Q: What does r²SCAN give for an O atom (bonded to 3 In and 1 Zn; 3.23 Å from the defect) at an O vacancy (charge 0; the missing O was bonded to 2 In and 1 Zn; nearest metals In at 1.6 Å, In at 1.9 Å, Zn at 3.4 Å, Zn at 3.4 Å and Zn at 3.5 Å) in a-InGaZnO₄ (low density, 5.53 g/cc) (remark: not checked against measurements; a learned potential made the glass; with the core hole its sign may differ)?
A: The initial-state O 1s binding-energy shift (relative to its element's mean in the defect-free film) is -0.08 eV and the initial-state O 1s binding-energy shift (relative to the same atom without the defect) is 0.12 eV.

Task: estimate the r²SCAN result for an O atom (bonded to 2 In and 1 Ga; 3.34 Å from the defect) at interstitial H (charge -1; as H on metal; nearest metals In at 1.8 Å, In at 2.5 Å, In at 2.9 Å, Zn at 3.3 Å and Zn at 3.5 Å) in amorphous mixed oxide of indium, gallium and zinc in the atomic proportions 4:1:1 (remark: not checked against measurements; a learned potential made the glass; usually not the lowest form at this charge; includes a lasting rearrangement of the glass; without the cell's charged background, about 0.2 eV higher per unit of positive charge; with the core hole its sign may differ).
Answer: initial-state O 1s binding-energy shift (relative to its element's mean in the defect-free film) -0.01 eV and initial-state O 1s binding-energy shift (relative to the same atom without the defect) -0.04 eV